Simulation summary

| compound | space group | system | method | result |
|---|---|---|---|---|
| rhombohedral Fe4Al3Si | #166 | treated as non-magnetic | DFT (r2SCAN) | volumetric mass density 6.23 g/cm3; atomisation energy per atom 4.42 eV per atom; D(EF) 1.149 per eV per atom |
| cubic Cs2Sn2O3 | #199 | - | hybrid DFT (HSE06) | computed direct band gap 2.22 eV; computed electronic band gap Eg with SOC included 2.12 eV |
| cubic MgSc2Te4 | #227 | - | r2SCAN+rVV10 for the defects, against the other code's G0W0 band edges | p-type doping limit above the G0W0 VBM 0.29 eV; n-type pinning energy below the G0W0 conduction band minimum -0.35 eV |
| tetragonal YNbSi | #129 | - | r2SCAN+rVV10 | formation enthalpy -0.73 eV per atom |
| CaVO2 | R-3m | (10-14) surface | r2SCAN+U | E_surf 1.02 J/m2 |
| WGe2 | Pnma | - | r2SCANh | total magnetic moment per atom 0.00 μB per atom |
| Ba7Sr5Mo4N16 | P21 | - | DFT (r2SCAN) | computed energy band gap 2.42 eV |
| triclinic MnIn17Mo3O36 | #1 | - | DFT (r2SCAN) | bulk modulus B0 166 GPa |